Calculations on Al(Me-amd)(CH3) adsorbed on Ru(10-11) (Me-amd: N,N'-dimethylacetamidinate) with rev-vdW-DF2 yield a nearest surface Ru distance from adsorbate Al of 2.52 Å, a nearest surface Ru distance from adsorbate N of 2.11 Å, a nearest surface Ru distance from adsorbate C of 2.17 Å, an Al-C bond length of the adsorbed species of 1.98 Å, an Al-N bond length of the adsorbed species of 1.95 Å and a largest C-N bond length inside the adsorbate of 1.48 Å.